First-principles data

amorphous InGaZnO4 (cooled at 270 K/ps), In atom (bonded to 5 O; to 6 O without the defect; 3.76 Å from the defect) at an O vacancy holding one H (charge +1; as H on metal; the missing O was bonded to 1 In, 1 Ga and 2 Zn; nearest metals Zn at 1.6 Å, In at 2.2 Å, Zn at 2.6 Å, Ga at 3.1 Å and In at 3.4 Å) by DFT-r2SCAN (remark: such values missed their lab check, which had only other elements; a learned potential made the glass; includes a lasting rearrangement of the glass) -> ¹¹⁵In nuclear quadrupole coupling constant (C_Q) 190 MHz, asymmetry parameter η of the electric field gradient tensor 0.54